crystal	symmetry	system	functional	remark	result	lab value
LaCuOTe	P4/nmm	-	GW (G₀W₀@PBE)	-	calculated smallest direct gap 2.425 eV	band gap = 2.31 eV (298 K, bulk sample)
MgZnO2	P3m1	-	PBEsol+U	-	E − E(Pmm2) -21.36 meV per atom	-
SnSi2O6	C2	-	r2SCAN meta-GGA	-	conduction-band effective mass 0.58 m₀	-
Ba2PbGeF12	C2/m	-1.5% uniaxial strain along [010]	PW91	-	conduction-band effective mass 1.33 m₀	-
SrTi2ZrO6	P4/mmm	P = 4 GPa	GGA-PBE	-	lattice constant a 3.879 Å; c 7.679 Å; crystallographic density Dx 5.326 g/cm^3; average nearest-neighbor distance 2.070 Å; minimum distance from Sr to its nearest neighbors 2.743 Å; largest Sr–ligand distance in the first coordination shell 2.871 Å	-
SrY2CoO5	Immm	FM ordering	GGA-PBEsol	-	cell volume per atom 12.8 Å³ per atom	-
CoPSe3	R-3	-	r2SCAN meta-GGA	doubtful: the average over energy may be far from the value at the Fermi level itself, and can even change the other way	density of states N(E) averaged over approximately EF ± 0.2 eV 0.223 states/eV per atom	-
Ga3AlN2P2	Cm	-	r2SCAN meta-GGA	-	lattice constant a 12.97 Å; b 3.504 Å; c 6.070 Å; crystallographic density Dx 4.429 g/cm^3; average nearest-neighbor distance 2.062 Å; interaxial angle β in the conventional cell 117.6 deg	-
WMoN2	P3m1	ordered P3m1 structure with 6% unlike-atom pairs	GGA-PBE	doubtful: it includes the strain energy of another functional's geometry	E − E(P3m1 order, 12% unlike pairs) 3.506 meV per atom	-
Mn2SeTe	P-6m2	(11-20)-plane biaxial strain: -0.5%	DFT-LDA	-	cell volume per atom 19.3 Å³ per atom	-
InGa2AlO6	R3	+3% strain applied along the [1-100] axis	GGA-PBEsol	doubtful	harmonic mean of the directional hole effective masses 1.978 m₀	-
Cr3Si-type Nb3Al	-	-	GGA-PBE	-	density of states N(E) averaged over approximately EF ± 0.2 eV 1.590 states/eV per atom	-